DFT results

Task: estimate the DFT (r2SCAN) result for cervantite (SbO₂) (at T = 300 K).
Answer: 100 × F_cubic/F_harmonic at classical thermal displacements 13, Γ_4ph as a percentage of Γ_total for heat-carrying phonons 6 and percentage of κ_lat carried by phonon coherences 7

Q: What does DFT (r2SCAN) give for SrAl₂(P₂O₇)₂ (P1̄) (at T = 600 K)?
A: The 100 × F_cubic/F_harmonic at classical thermal displacements is 17, the Γ_4ph as a percentage of Γ_total for heat-carrying phonons is 15 and the percentage of κ_lat carried by phonon coherences is 30.